{"compound": "wurtzite AlSb", "space_group": "P6_3mc", "system": "Al antisite on the Sb site (Al(Sb))", "method": "r2SCAN+rVV10 with HSE06 band edges", "remark": "further charges may be stable", "(−1/−2) level relative to the valence band maximum [eV]": 0.84, "(−1/−2) level's depth below the conduction band minimum [eV]": 0.79}
{"compound": "orthorhombic CaZn2 (101)", "space_group": "Imma", "system": "Ca-terminated, with 2 Zn beneath", "method": "r²SCAN", "direction-averaged surface stress (tensile positive) [N/m]": 0.4}
{"compound": "orthorhombic LaTaO4", "system": "Cl at the O position (Cl(O)), 4a (0, 0.09, 0.58)", "method": "r2SCAN with HSE06 band edges", "remark": "further charges may be stable; The perfect crystal gains by a distortion that a defect or a carrier set off in another calculation, so it is probably unstable at 0 K, and these numbers are for the undistorted form", "(+1/0) level relative to the valence band maximum [eV]": 4.59, "(+1/0) level's depth below the conduction band minimum [eV]": 0.32}
{"compound": "tetragonal TiAl3", "space_group": "I4/mmm", "system": "single zirconium impurity atom", "method": "r²SCAN", "remark": "it replaces Ti; with a chemical potential of -1.75 eV for the replaced atom", "solution enthalpy referenced to the pure solute element [eV]": -1.91}